Simulation summary

formula, symmetry, system, theory, remark, transition level above valence band (0/-1) [eV], pressure coefficient of the transition level's height above the valence band (0/-1) [meV/GPa], pressure coefficient of the transition level's depth below the conduction band (0/-1) [meV/GPa]
Ga1 In1 O4 Zn1, P2/m, "vacancy-W pair (V_In–W_In), ordered cations, ground-state configuration in each charge state", DD-r²SCAN, not checked against measurements, 3.32, -15, 38